Computed values

At the BEEF-vdW level, Zr4Co3RuSi4 [P-1, #2] (remark: doubtful: it includes the strain energy of another functional's geometry) shows an enthalpy of mixing ΔH_mix from the Cmcm end members ZrCoSi and ZrRuSi of 0.014 meV atom⁻¹.

According to BEEF-vdW, Zr4CoRu3Si4 [P-1] (remark: doubtful: it includes the strain energy of another functional's geometry) has an enthalpy of mixing ΔH_mix from the Cmcm end members ZrCoSi and ZrRuSi of -1.080 meV atom⁻¹.